{"formula": "monoclinic gallium oxide", "case": "carbon-on-oxygen substitution (C_O), on O bonded to 3 Ga at 1.91 Å on average, magnetization 0 μB per cell at charge +4 and 1 μB per cell at charge +3, not the lowest-energy form at charge +4", "xc": "r²SCAN", "remark": "it has rearranged away from the named sites; one charge is never the lowest (negative U); an unsure charge correction; the host also self-traps holes; from an extrapolated curve; such barriers missed their lab check, and real ones can be far lower", "Marcus hole-capture barrier, q = +3 [eV]": 0.00}
{"formula": "monoclinic hafnium oxide", "case": "rhodium-on-hafnium substitution (Rh_Hf), overall spin moment 0 μB when the defect charge is -1, 1 μB when it is -2", "xc": "r²SCAN", "remark": "the carrier changes its orbital on the way; such barriers missed their lab check, and real ones can be far lower", "Marcus electron-capture barrier, q = -1 [eV]": 0.00}
{"formula": "wurtzite GaN", "sg": "P63mc", "case": "As on N's site, net spin 1 μB at charge +1 and 0 μB at charge 0", "xc": "HISS", "remark": "such barriers missed their lab check, and real ones can be far lower", "Marcus hole-capture barrier, q = 0 [eV]": 0.00}
{"formula": "4H-silicon carbide", "case": "cobalt-on-silicon substitution (Co_Si), Si(h) site, total magnetization 1 μ_B (q = 0) and 2 μ_B (q = -1), metastable structure at q = -1", "xc": "HISS", "remark": "such barriers missed their lab check, and real ones can be far lower", "Marcus hole-capture barrier, q = -1 [eV]": 0.77}
{"formula": "α-alumina", "sg": "R3̄c", "case": "phosphorus-on-aluminum substitution (P_Al), overall spin moment 0 μB when the defect charge is -2, 1 μB when it is -3", "xc": "DD-r2SCAN", "remark": "a lower electronic state was found; one charge is never the lowest (negative U); the carrier changes its orbital on the way; such barriers missed their lab check, and real ones can be far lower", "Marcus electron-capture barrier, q = -2 [eV]": 0.02}
{"formula": "α-quartz silica", "sg": "P3₂21", "case": "hafnium–vacancy complex (Hf_Si–V_O), overall spin moment 0 μB when the defect charge is +2, 1 μB when it is +1, metastable arrangement when it is +1", "xc": "HSE", "remark": "it has rearranged away from the named sites; one charge is never the lowest (negative U); an unsure charge correction; other motions may carry the capture; one vibration describes it poorly; such barriers missed their lab check, and real ones can be far lower", "Marcus electron-capture barrier, q = +2 [eV]": 0.29}
{"formula": "β-Si3N4", "sg": "P63/m", "case": "interstitial Rh, net spin 2 μB at charge +1 and 1 μB at charge 0", "xc": "HISS", "remark": "such barriers missed their lab check, and real ones can be far lower", "Marcus electron-capture barrier, q = +1 [eV]": 1.14}
{"formula": "c-silicon", "case": "gold–hydrogen complex (Au_Si–Hᵢ), overall spin moment 2 μB when the defect charge is 0, 1 μB when it is -1", "xc": "HISS", "remark": "the spin is unsure; other motions may carry the capture; one vibration describes it poorly; such barriers missed their lab check, and real ones can be far lower", "Marcus hole-capture barrier, q = -1 [eV]": 0.43}
{"formula": "zinc-blende gallium arsenide", "sg": "F4̄3m", "case": "arsenic on the gallium site (As_Ga), overall spin moment 0 μB when the defect charge is +2, 1 μB when it is +1", "xc": "HISS", "remark": "such barriers missed their lab check, and real ones can be far lower", "Marcus electron-capture barrier, q = +2 [eV]": 1.00, "classical hole trapping barrier from configuration-coordinate potential energy curves, defect charge +1 before capture [eV]": 0.44, "Marcus hole-capture barrier, q = +1 [eV]": 0.35}
{"formula": "zinc-blende Si₀.₅Ge₀.₅", "case": "palladium-on-silicon substitution (Pd_Si), ordered compound, not a random alloy, M_tot(q = 0) = 0 μB, M_tot(q = -1) = 1 μB", "xc": "HSE", "remark": "the same atoms are lower as another defect; the spin is unsure; other motions may carry the capture; such barriers missed their lab check, and real ones can be far lower", "Marcus hole-capture barrier, q = -1 [eV]": 0.53}
{"formula": "hexagonal La2O3", "sg": "P-3m1", "case": "Mn on La's site, net spin 3 μB at charge +1 and 4 μB at charge 0, in a metastable form at charge +1", "xc": "r²SCAN", "remark": "one charge is never the lowest (negative U); may be a broken-symmetry spin state; one vibration describes it poorly; from an extrapolated curve; such barriers missed their lab check, and real ones can be far lower", "Marcus electron-capture barrier, q = +1 [eV]": 0.31}
{"formula": "alpha-germanium", "case": "vacancy–hydrogen complex (V_Ge–Hᵢ), overall spin moment 1 μB when the defect charge is 0, 0 μB when it is -1", "xc": "HISS", "remark": "the spin is unsure; a lower electronic state was found; other motions may carry the capture; such barriers missed their lab check, and real ones can be far lower", "Marcus electron-capture barrier, q = 0 [eV]": 0.23}
{"formula": "monoclinic zirconia", "sg": "P2₁/c", "case": "rhodium-on-zirconium substitution (Rh_Zr), overall spin moment 3 μB when the defect charge is +2, 2 μB when it is +1", "xc": "HSE", "remark": "the same atoms are lower as another defect; the host also self-traps holes; from an extrapolated curve; such barriers missed their lab check, and real ones can be far lower", "Marcus hole-capture barrier, q = +1 [eV]": 0.09}
{"formula": "zinc-blende indium phosphide", "case": "gallium-on-phosphorus substitution (Ga_P), overall spin moment 3 μB when the defect charge is +1, 2 μB when it is 0", "xc": "DD-r2SCAN", "remark": "the same atoms are lower as another defect; the spin is unsure; such barriers missed their lab check, and real ones can be far lower", "Marcus electron-capture barrier, q = +1 [eV]": 0.50, "classical hole trapping barrier from configuration-coordinate potential energy curves, defect charge 0 before capture [eV]": 0.06, "Marcus hole-capture barrier, q = 0 [eV]": 0.03}